Computed values

| compound | case | theory | remark | result |
|---|---|---|---|---|
| Si-H bond breaking by aqueous NH₂O⁻ etchant on silicon (Si(SiH₃)F₂-H cluster model) | 3 further explicit waters, etchant at 1 mol/L, associative path | ωB97M-V/SMD//B3LYP-D4 | this method missed its lab check | Gibbs energy change ΔG for forming the prereaction complex from the separated reactants at 25 °C 23.4 kJ mol⁻¹; relative free energy ΔG of the adduct IM1 at 25 °C (separated reactants taken as zero) -63.7 kJ mol⁻¹; ΔG_TS2 (Si-O bond forming + H transfer, T = 25 °C, relative to the free reactants) -16.1 kJ mol⁻¹; free energy of intermediate 2 (an adduct) with respect to the isolated reactants at 25 °C -38.6 kJ mol⁻¹; Gibbs free energy of TS3 relative to separated reactants (Si–H cleavage and H transfer, 25 °C) -10.5 kJ mol⁻¹; relative Gibbs energy of the post-reaction complex (25 °C, separated reactants as zero) -145.2 kJ mol⁻¹ |
| Si–C bond cleavage in the low-k organosilicate cluster model Si(OH)F₂–CH₃ by OH⁻ with N(CH₃)₄⁺ in aqueous solution | 3 further explicit waters, etchant at 1 mol/L, its parts already together, associative path | ωB97M-V/SMD//B3LYP-D4 | this method missed its lab check | Gibbs energy change ΔG for forming the prereaction complex from the separated reactants at 25 °C -31.3 kJ mol⁻¹; relative Gibbs free energy of TS1 (Si-O bond forming and 2 H transfers, 25 °C, separated reactants set to zero) 32.3 kJ mol⁻¹; free energy ΔG of the reaction intermediate referenced to infinitely separated reactants (adduct, 25 °C) -33.1 kJ mol⁻¹; ΔG‡(TS2) with respect to the separated reactants for Si–C scission with H transfer at 25 °C 107.6 kJ mol⁻¹; relative Gibbs energy of the post-reaction complex (25 °C, separated reactants as zero) -137.2 kJ mol⁻¹ |
| neutral Mo–O bond hydrolysis in MoO₂(OH)–OMoO₂OH (MoO₃ cluster model) in water | 3 further explicit waters, in pure water, hydrolysis | LC-ωPBE-D3(BJ)/SMD//B3LYP-D4 | this method missed its lab check; includes the metal's uptake of water; the metal may hold too few waters; forms with a further bridge, which can be much lower, were left out | Gibbs energy change ΔG for forming the prereaction complex from the separated reactants at 25 °C -9.5 kJ mol⁻¹; relative Gibbs energy of the post-reaction complex (25 °C, separated reactants as zero) 17.3 kJ mol⁻¹ |
| aqueous cleavage of the Si-O bond of Si(OH)-O at a corner of the cube Si8O12, whose other corners bear H (a cluster model of SiO2) by acid hydrolysis with H3O⁺ | 3 further explicit waters, etchant at 1 mol/L, associative path | r2SCAN-D4/SMD//B3LYP-D4 | this method missed its lab check; probably too high, as the hydronium must stay beside the bond | Gibbs energy change ΔG for forming the prereaction complex from the separated reactants at 25 °C 32.7 kJ mol⁻¹; G_rel of the Si–O bond-forming, H-transfer transition state TS1 (25 °C, zero at separated reactants) 77.0 kJ mol⁻¹; relative free energy ΔG of the adduct IM1 at 25 °C (separated reactants taken as zero) 77.8 kJ mol⁻¹; free energy of intermediate 2 (an adduct) with respect to the isolated reactants at 25 °C 96.9 kJ mol⁻¹; relative Gibbs energy of TS3 (Si-O scission, 25 °C, separated reactants = 0) 99.1 kJ mol⁻¹; relative Gibbs energy of the post-reaction complex (25 °C, separated reactants as zero) 43.8 kJ mol⁻¹ |
| Si–Ge oxidation by HO₂⁻(aq) in SiGe modeled as the SiH₂(GeH₃)-GeH₃ cluster | 2 further explicit waters, etchant at 1 mol/L, multistep oxidation | ωB97M-V/SMD//B3LYP-D4 | this method missed its lab check | Gibbs energy change ΔG for forming the prereaction complex from the separated reactants at 25 °C 31.0 kJ mol⁻¹; Gibbs free energy change at 25 °C from the separated reactants to transition state 1 (Si-O bond-forming step) 32.5 kJ mol⁻¹; free energy ΔG of the reaction intermediate referenced to infinitely separated reactants (adduct, 25 °C) 19.5 kJ mol⁻¹; relative Gibbs energy of TS2 at 25 °C (forming Ge–O, breaking Si–Ge and O–O, transferring H, separated reactants = 0) 54.0 kJ mol⁻¹; relative Gibbs energy of the post-reaction complex (25 °C, separated reactants as zero) -404.6 kJ mol⁻¹ |
| aqueous-phase Si-O bond breaking of the silylated oxide or low-k film cluster model Si(CH₂CH₂CF₃)(CH₃)₂-OSiH₃ by H₃PO₄ | 3 further explicit waters, etchant at 1 mol/L, direct path with no adduct | LC-ωPBE-D3(BJ)/SMD//B3LYP-D4 | this method missed its lab check | Gibbs energy change ΔG for forming the prereaction complex from the separated reactants at 25 °C 22.7 kJ mol⁻¹; ΔG‡ relative to separated reactants (Si-O forming, Si-O breaking, 3 H transfers, 25 °C) 104.4 kJ mol⁻¹; relative Gibbs energy of the post-reaction complex (25 °C, separated reactants as zero) 17.7 kJ mol⁻¹ |
| breaking of the Si-O bond of Si(OH)₃-OH with H₃PO₄ as the aqueous etchant | 1 further explicit water, etchant at 1 mol/L, associative path | r2SCAN-D4/SMD//B3LYP-D4 | this method missed its lab check | Gibbs energy change ΔG for forming the prereaction complex from the separated reactants at 25 °C 2.9 kJ mol⁻¹; relative free energy ΔG of the adduct IM1 at 25 °C (separated reactants taken as zero) 44.9 kJ mol⁻¹; ΔG of TS2 vs. separated reactants (H transfer, 25 °C) 46.9 kJ mol⁻¹; free energy of intermediate 2 (an adduct) with respect to the isolated reactants at 25 °C 30.3 kJ mol⁻¹; relative Gibbs energy of TS3 (Si-O scission, 25 °C, separated reactants = 0) 35.2 kJ mol⁻¹; relative Gibbs energy of the post-reaction complex (25 °C, separated reactants as zero) 5.4 kJ mol⁻¹ |
| Si–N bond cleavage in Si(NH₂)(OH)₂-NHSiH₃ (a silicon nitride cluster model) by OH⁻ with N(CH₃)₄⁺ in aqueous solution | 3 further explicit waters, etchant at 1 mol/L, its parts already together, associative path | ωB97M-V/SMD//B3LYP-D4 | this method missed its lab check | Gibbs energy change ΔG for forming the prereaction complex from the separated reactants at 25 °C -11.3 kJ mol⁻¹; G_rel of the Si–O bond-forming, H-transfer transition state TS1 (25 °C, zero at separated reactants) 38.7 kJ mol⁻¹; relative free energy ΔG of the adduct IM1 at 25 °C (separated reactants taken as zero) 10.7 kJ mol⁻¹; ΔG‡ of TS2 (2 H transfers) measured from the separated reactants at 25 °C 26.1 kJ mol⁻¹; free energy of intermediate 2 (an adduct) with respect to the isolated reactants at 25 °C -14.0 kJ mol⁻¹; G_rel of TS3 (breaking Si···N bond, 2 H transfers, zero at separated reactants, 25 °C) 50.5 kJ mol⁻¹ |